Calculated properties

Fe2PtNi in Pmm2 by GGA-PBE -> magnetic moment 1.59 μB/atom
Co5Zn8 in I-43m by RPBE -> magnetic moment 0.47 μB/atom